Formula  Space group  Case  Method  Remark  Result
Pd3CuO  No. 221  -  PET-OMat-S (machine-learned potential)  without LO-TO splitting  maximum zone-center phonon frequency (no LO-TO splitting) 525 cm^-1
Ti9Al3C2N  P-3m1  -1.2% biaxial strain in the (10-10) plane  PBEsol  -  density of states within about 0.4 eV of the Fermi energy 0.757 states/eV per atom; energy relative to the unstrained structure 3.960 meV atom⁻¹; average in-plane normal stress (+ tensile, − compressive) -3.737 GPa